Computed values

HSE06+SOC predicts that Ba5BiSbO2 (P4/mmm) has a σ/τ (undoped, 300 K) of 3.2e-05 ×10¹⁸ per Ω m s, a σ/τ (undoped, 600 K) of 0.015 ×10¹⁸ per Ω m s and a σ/τ (undoped, 900 K) of 0.15 ×10¹⁸ per Ω m s. r2SCAN predicts that KAuI4O12 (C2, No. 5) has a mean onsite force constant of the potassium atoms of 27 N/m, a mean onsite force constant of the gold atoms of 489 N/m, a mean onsite force constant of the iodine atoms of 571 N/m and a mean onsite force constant of the oxygen atoms of 218 N/m. r2SCAN predicts that TiTl2O3 (Pnma, No. 62) has a frequency of the most intense IR-active phonon of 623 1/cm, an IIR of the strongest band of 1582 km/mol, a total infrared absorption intensity of 6170 km/mol and a highest polar LO phonon frequency of 771 1/cm. PBEsol+U gives alpha-CoV2O6 (C2/m) a frequency of the most intense IR-active phonon of 537 1/cm, an IIR of the strongest band of 4755 km/mol, a total infrared absorption intensity of 11629 km/mol and a highest polar LO phonon frequency of 941 1/cm. r2SCAN gives rorisite (CaClF) (600 K) a frequency below which phonons contribute 50% of κL of 104 1/cm and a frequency below which phonons contribute 90% of κL of 269 1/cm. r²SCAN+U+rVV10 gives FeI2 (C2/m, No. 12) a phonon cutoff frequency of 197 1/cm, an ωLO,max at Γ of 195 1/cm, a mean vibrational frequency of 100 1/cm, a Debye temperature from the mean phonon frequency of 192 K, a width of the widest forbidden frequency range between phonon bands of 7 1/cm and a zero-point energy correction of 18.6 meV per atom. r2SCAN predicts that PtZnMgO4 (Imma, No. 74) (600 K) has a lattice thermal conductivity (κl) along [100] of 12 W/m-K, a LTC along the b-axis of 20 W/m-K and a c-axis lattice thermal conductivity of 12 W/m-K. r²SCAN+SOC predicts that holes in scheelite-type AgTcO4 (I41/a) has a Seebeck coefficient (1e+18 cm⁻³ doping, 600 K) of 829 uV/K, a Seebeck coefficient (1e+19 cm⁻³ doping, 600 K) of 631 uV/K, a Seebeck coefficient (1e+20 cm⁻³ doping, 600 K) of 432 uV/K and a Seebeck coefficient (1e+21 cm⁻³ doping, 600 K) of 233 uV/K. r2SCAN predicts that AlMg2AgTe4 (I-42m, No. 121) has a refractive index n⊥ for polarisation normal to c of 2.477 and a refractive index for polarisation parallel to the c-axis of 2.429. r²SCAN+rVV10 and HSE06 gives C4H6CuN8 (P21/c, No. 14) a highest polar LO phonon frequency of 3483 1/cm. r2SCAN gives ScZnAg2F7 (Imm2, No. 44) a refractive index for light polarized along the a axis of 1.623, a refractive index nb (E ∥ b) of 1.611 and a refractive index for polarisation parallel to the c-axis of 1.603. r²SCAN+SOC gives electrons in the conduction band of SnHgBa (P63/mmc, No. 194) (remark: The undoped crystal's own electrons and holes change the coefficient by 10 μV/K or more up to 10²⁰ per cm³ at 300 K, up to 10²⁰ at 600 K and up to 10²¹ at 900 K, and the second set's often at heavier doping and lower temperature too. Those values hang on the overlap, and on giving electrons and holes the same relaxation time. r2SCAN can close a real gap. HSE06 gives these bands no gap) a Seebeck coefficient (1e+18 cm⁻³ doping, 900 K) of -37 uV/K, a Seebeck coefficient (1e+19 cm⁻³ doping, 900 K) of -39 uV/K, a Seebeck coefficient (1e+20 cm⁻³ doping, 900 K) of -57 uV/K and a Seebeck coefficient (1e+21 cm⁻³ doping, 900 K) of -111 uV/K.